carborundum (P63mc), beryllium replacing silicon at the carbon-core 30° Shockley partial basal dislocation, 4H polytype, Burgers vector 1/3⟨1-100⟩, line along ⟨11-20⟩, glide plane (0001), core structure: glide set, with its core atoms paired along the line, one defect per 12.3 Å of line | HSE06 on r²SCAN geometries (remark: the same calculation in r2SCAN missed its lab check in Si) | defect–dislocation interaction energy, attraction counted as positive, Fermi energy 0.46 eV above the valence band edge: 1.58 eV | defect–dislocation interaction energy, attraction counted as positive, Fermi energy 2.39 eV above the valence band edge: 0.14 eV
germanium (Fd-3m), B on an interstitial site at the Shockley partial with a 90° angle between Burgers vector and dislocation line, Burgers vector 1/6⟨112⟩, line along ⟨110⟩, glide plane (111), core structure: glide set, with the double-period reconstruction, one defect per 16.1 Å of line | r2SCAN (remark: this method missed its lab check in Si; the core shifts or is rebuilt, so it depends on the defects' spacing) | defect–dislocation interaction energy, attraction counted as positive, Fermi energy 0.02 eV above the valence band edge: 2.14 eV | defect–dislocation interaction energy, attraction counted as positive, Fermi energy 0.24 eV above the valence band edge: 2.58 eV
elemental silicon (Fd-3m), Ge on an interstitial site at the Shockley partial with a 90° angle between Burgers vector and dislocation line, Burgers vector 1/6⟨112⟩, line along ⟨110⟩, glide plane (111), core structure: glide set, with the single-period reconstruction, one defect per 15.4 Å of line | dielectric-dependent r²SCAN hybrid on r²SCAN geometries (remark: the same calculation in r2SCAN missed its lab check; the clean core has a lower form, which was corrected for) | dislocation binding energy with the Fermi level at the middle of the band gap, positive if attractive, defect charge +2 in the bulk and 0 at the dislocation core: 2.17 eV
gallium monoarsenide (F-43m), O substituting for As at the As-core 60° perfect dislocation, Burgers vector 1/2⟨110⟩, line along ⟨110⟩, glide plane (111), core structure: glide set, with a 5/7 ring and a single period, one defect per 16.0 Å of line | HSE06 on r²SCAN geometries (remark: the same calculation in r2SCAN missed its lab check in Si; the core shifts or is rebuilt, so it depends on the defects' spacing; includes the potential of a charged line, which depends on the cell) | defect–dislocation binding energy for q = +1, positive for attraction: 1.86 eV | defect–dislocation binding energy for q = -1, positive for attraction: 2.06 eV